Calculated properties

formula  symmetry  theory  remark  E_f [eV/atom]
As1 In2 O8 P1  C2, monoclinic  GGA-PBE  -  -1.6
Cd1 Hg1 Se1 Te1  R3m, rhombohedral  GGA-PBE  -  -0.2
C3 Ge3 Pb1 Si5  P3m1, trigonal  WC  doubtful: it includes the strain energy of another functional's geometry  0.5
O6 Sn1 Ti2  C2, monoclinic  LDA  doubtful: it includes the strain energy of another functional's geometry  -2.7
B1 In1 P2  R3m, rhombohedral  PET-OMat-S (machine-learned potential)  -  0.1
Sn1 Y1 Zn1  Ima2, orthorhombic  SevenNet-0 (machine-learned potential)  doubtful: it relaxed to a cell whose proportions differ from the given one's by over 8%  -0.5
CO2  P6222  GGA-PBE  -  -0.6
W2SeTe3  P3m1  LDA  doubtful: it includes the strain energy of another functional's geometry  -0.2